Computed values

At the DFT-r2SCAN level, tetragonal ZrVC₂ (P4/mmm, #123) shows a bulk modulus B of 251 GPa.